Simulation summary

At the GGA-PBEsol level, a neutral Li vacancy defect (Vac_Li) in LiF2H (R-3m) (32-atom cell, from the pure elements) shows a formation energy of 7.3 eV.
At the r²SCAN level, a neutral Sn vacancy defect (Vac_Sn) in Mg2ScSn (P4/mmm) (32-atom cell) shows a density of states within about 0.4 eV of the Fermi level of 0.453 states/eV per atom.
According to HISS, a neutral Fe vacancy defect (Vac_Fe) (site 1 of 2) in Fe6GaGe (P-6m2) (24-atom cell) (remark: doubtful: the cells may be in different spin or electronic states, so their differences needn't come from the stated change) has a density of states within about 0.4 eV of the Fermi level of 0.275 states/eV per atom, a spin polarisation near the Fermi level of -15.44 %, a net spin moment of the cell of 47.31 μB and a largest spin moment on one atom of 3.079 μB.
According to r²SCAN, a B-on-C substitution (B_C) in CaC6 (P63/mmc) (8.33% B) has a lattice constant a of 4.383 Å, a lattice constant c of 8.897 Å, a mean distance from the doped site to its 3 nearest neighbours of 1.512 Å and a change in volume per atom of 1.706 %.
At the HSE level, a neutral Se vacancy defect (Vac_Se) (next to 1 Ag, 1 Mn and 2 Sn) in AgMnSnSe4 (Imma) (28-atom cell) shows a density of states within about 0.4 eV of the Fermi level of 0.218 states/eV per atom, a spin polarisation near the Fermi level of 56.74 %, a net spin moment of the cell of 14.25 μB and a largest spin moment on one atom of 4.202 μB.
At the GGA-PBEsol level, LiTaCoGa (F-43m) shows an electron effective mass of 3.41 m_e.
According to MACE-MPA-0 (machine-learned potential), Li2TlI2Cl (I-42m) (remark: doubtful: the cell and its end members may not have kept one structure) has an energy of mixing from Li2TlI3 and Li2TlCl3 in the P-4m2 structure of 26.05 meV/atom.
According to HISS, the (110) face of Cs2InCrI6 (Fm-3m) (8.3 Å film) (remark: not the ground state; doubtful: the k-mesh, or the interpolation on it, may be too coarse) has an electron affinity of 4.6 eV.